{"compound": "α-cristobalite SiO₂(101) surface with 4.9 single silanol groups per nm²", "system": "band of the Si-O stretch of OH bonded to Si (mixed with the motion of the slab's own bonds; the lower in wavenumber of 2 such; 2 modes per cell) at the reacting site after the step O-H* + Si(nPr)(OMe)3 → O-Si(nPr)(OMe)2* + MeOH, 1.6 nm² cell", "method": "rev-vdW-DF2", "remark": "not checked against measurements; the product may have lower forms", "absolute IR intensity A per cell (E-field perpendicular to the surface) [km/mol]": 68}
{"compound": "otherwise H-covered Si(111)", "system": "band of the Si-Si stretch of SiH bonded to two Cl and Si (mixed with the motion of the slab's own bonds; symmetric Si-Cl stretch of Cl bonded to Si; one mode per cell) at the reacting site after the step SiHCl3(g) → SiHCl2* + Cl* (at two neighbouring top atoms (bare Si and bare Si)), 1.2 nm² cell", "method": "r2SCAN+rVV10", "remark": "not checked against measurements; the product may have lower forms; less sure, as it couples to atoms that were held", "absolute IR intensity A per cell (E-field perpendicular to the surface) [km/mol]": 1.6}